Calculated properties

We ran DFT-PBEsol on BiTaSe4 (Cmmm) and found that its lowest optical phonon at the zone centre (negative if imaginary) is -79.72 cm⁻¹.
We ran PET-OMat-S (machine-learned potential) on In2AsSb (Pmn21) and found that its lowest optical phonon at the zone centre (negative if imaginary) is 39.59 cm⁻¹.
We ran DFT-PBEsol on rhombohedral ZrRuN₂ (R3̄m) (+3% strain along [112̄0], no Poisson relaxation) and found that its lowest optical phonon at the zone centre (negative if imaginary) is 94.01 cm⁻¹.
We ran DFT (LDA) on rhombohedral SnBiSbSe₄ (R3m) and found that its lowest optical phonon at the zone centre (negative if imaginary) is 38.54 cm⁻¹.
When tetragonal CuZn₇C₂ (P4/mmm) is calculated with PET-OMat-S (machine-learned potential), the lowest optical phonon at the zone centre (negative if imaginary) is -85.91 cm⁻¹.
We ran PET-MAD-S 1.6 (machine-learned potential) on trigonal SiGe (P3m1) (at 1 gigapascals) and found that its lowest optical phonon at the zone centre (negative if imaginary) is 61.62 cm⁻¹.
We ran DFT-PBEsol on cubic MgGa₃ (Pm3̄m) and found that its lowest optical phonon at the zone centre (negative if imaginary) is 98.68 cm⁻¹.
When tetragonal Ca₂HfZrO₆ (P4/mmm) is calculated with DFT-PBEsol, the lowest optical phonon at the zone centre (negative if imaginary) is -169.9 cm⁻¹, the mean electronic relative permittivity is 4.580, the long-wavelength refractive index (mean over directions) is 2.140 and the birefringence (extraordinary less ordinary index) is -0.002.
We ran SevenNet-l3i5 (machine-learned potential) on FeCoPdAu (Pmmm) and found that its lowest optical phonon at the zone centre (negative if imaginary) is -102.6 cm⁻¹.
When trigonal Al₂PAs (P3m1) (sheared by +2.4% between the [11̄00] and [0001] axes) is calculated with DFT-PBEsol, the lowest optical phonon at the zone centre (negative if imaginary) is 82.57 cm⁻¹ and the mean electronic relative permittivity is 8.969.
We ran SevenNet-0 (machine-learned potential) on trigonal Au₂ScGaS₄ (P3̄m1) and found that its lowest optical phonon at the zone centre (negative if imaginary) is 26.99 cm⁻¹.
When Te3MoO12 (Im-3m) is calculated with MACE-MPA-0 (machine-learned potential), the lowest optical phonon at the zone centre (negative if imaginary) is -171.1 cm⁻¹.